- porous organosilicate glass (SiCOH) with a CH3:Si ratio of 2:3 (Si27C18O45H54 model), reaction Si-CH3 + HBr → Si-Br + CH4 of one molecule with one Si-CH3 bond, at one 1.84 Å bond picked for a low product, with the attacked Si bonded to 3 O and 1 C, and the leaving C to 3 H and 1 Si at angles of 110°, 111° and 111° to the bond, in the product: r2SCAN+rVV10 (remark: the glass is a bond-switching model) distance from the attacked Si to the molecule's Br 2.22 Å